First-principles data

## tetragonal Ir3V [No. 139], (100) surface, 9.5 Å film
r2SCAN results
density of states within about 0.2 eV of the Fermi level: 0.972 states/eV per atom

## cubic Ta3Ti [No. 225], (110) surface, 7.0 Å film
PBE results
remark: doubtful
density of states within about 0.2 eV of the Fermi level: 1.651 states/eV per atom

## VCoSi [Pnma], (100) surface, 8.8 Å film
PBEsol results
density of states within about 0.2 eV of the Fermi level: 0.794 states/eV per atom

## Nb2C [P-3m1]
PBE results
density of states within about 0.2 eV of the Fermi level: 0.456 states/eV per atom

## 1T-VTe2 [P-3m1]
r2SCAN+rVV10 results
density of states within about 0.2 eV of the Fermi level: 0.747 states/eV per atom
mean Fermi velocity: 2.444 10⁵ m/s
spin polarisation near the Fermi level: 74.17 %
largest spin moment on one atom: 1.600 μB

## rhombohedral Au2In3Sn [No. 166], (10-11) surface, 8.0 Å film
r2SCAN results
remark: doubtful
density of states within about 0.2 eV of the Fermi level: 0.371 states/eV per atom

## hexagonal MoP [No. 187]
LDA results
density of states within about 0.2 eV of the Fermi level: 0.383 states/eV per atom
mean Fermi velocity: 6.322 10⁵ m/s

## LiGe [I41/amd], (001) surface, 17.1 Å film
PBEsol results
density of states within about 0.2 eV of the Fermi level: 0.209 states/eV per atom

## hexagonal CSi [No. 194]
SCAN results
density of states within about 0.2 eV of the Fermi level: 0.092 states/eV per atom

## tetragonal CdCoIrSi [No. 99]
r2SCAN results
density of states within about 0.2 eV of the Fermi level: 0.299 states/eV per atom
mean Fermi velocity: 6.663 10⁵ m/s
spin polarisation near the Fermi level: -13.98 %
largest spin moment on one atom: 0.870 μB

## WTiN2 [P-3m1], (11-20) surface, 8.6 Å film
RPBE results
density of states within about 0.2 eV of the Fermi level: 0.455 states/eV per atom

## trigonal FeMnPt [No. 156], (11-20) surface, 3.9 Å film
LDA results
remark: doubtful
density of states within about 0.2 eV of the Fermi level: 1.635 states/eV per atom

## CrB-type BNi
LDA results
density of states within about 0.2 eV of the Fermi level: 0.283 states/eV per atom
mean Fermi velocity: 4.583 10⁵ m/s

## cubic AuSn2 [No. 225], (111) surface, 15.4 Å film
LDA results
remark: doubtful
density of states within about 0.2 eV of the Fermi level: 0.549 states/eV per atom

## rhombohedral ordered InP0.5Sb0.5 [No. 166], (11-20) surface, 6.0 Å film
PBE+D4 results
density of states within about 0.2 eV of the Fermi level: 0.670 states/eV per atom

## NaCl-type SY, (001) surface, 11.1 Å film
PBE results
density of states within about 0.2 eV of the Fermi level: 0.517 states/eV per atom